DFT results

rocksalt-structured ZnO, stress-free, space group Fm-3m, pseudocubic axes a ≤ b ≤ c
functional: DFT (PBEsol)
remark: the same calculation in r2SCAN+rVV10 missed its lab check; the relaxation didn't fully converge; the gap is narrow, which makes responses unsure
soft-mode fraction of the ionic dielectric constant along a: 1
relative weight of the soft mode in the phonon part of the permittivity (E ∥ b): 1
soft-mode fraction of the ionic dielectric constant along c: 1

perovskite-phase BaSnO3, R-3c film in (111) orientation, strained +2% along both in-plane directions, a ≤ b ≤ c in the pseudocubic basis
functional: DFT (PBEsol)
remark: the same calculation in r2SCAN+rVV10 missed its lab check; functionals give different space groups; the gap is narrow, which makes responses unsure; r2SCAN+rVV10 missed a lab check of how strain shifts anatase's soft mode
soft-mode fraction of the ionic dielectric constant along a: 0.19
relative weight of the soft mode in the phonon part of the permittivity (E ∥ b): 0.19
soft-mode fraction of the ionic dielectric constant along c: 0.26

rutile TiO2 with 4 In for Ti and 4 Sb for Ti in 8 formula units, lowest arrangement found, stress-free, space group P-421m, the ideal rutile cell's axes a ≤ b
functional: DFT (PBEsol)
remark: the same calculation in r2SCAN+rVV10 missed its lab check; the gap is narrow, which makes responses unsure; undoped rutile TiO2 comes out much too soft
soft-mode fraction of the ionic dielectric constant along a: 0.13
relative weight of the soft mode in the phonon part of the permittivity (E ∥ b): 0.13
soft-mode fraction of the ionic dielectric constant along c: 0.15